LiZnN(110) deposited on ScNiBi(110) was studied in r2SCAN+rVV10 with HSE06 band edges, where its hole barrier from LiZnN into ScNiBi equals -1.70 eV and its electron barrier from ScNiBi into LiZnN equals 0.00 eV.
TiS₃(001) deposited on ThCu₂P₂(0001) was studied in r2SCAN+rVV10 with HSE06 band edges, where its hole barrier from TiS₃ into ThCu₂P₂ equals -0.72 eV and its electron barrier from ThCu₂P₂ into TiS₃ equals 0.02 eV.